Calculated properties

When a Ga atom (bonded to 5 O; 2.56 Å from the defect) at interstitial H (charge +1; as a hydroxyl; nearest metals Ga at 2.5 Å, Ga at 2.5 Å, Zn at 2.5 Å, Zn at 2.5 Å and Ga at 2.6 Å) in amorphous Ga-Zn mixed oxide with a molar Ga-to-Zn ratio of 5:1 is calculated with DFT (r2SCAN) (remark: not checked against measurements; a learned potential made the glass; includes a lasting rearrangement of the glass; without the cell's charged background, about 0.2 eV higher per unit of positive charge; with the core hole its sign may differ), the initial-state contribution to the Ga 1s binding energy shift from the average over Ga atoms in the defect-free film is 0.13 eV and the initial-state Ga 1s core-level binding energy shift relative to the same atom in the defect-free structure is 0.18 eV.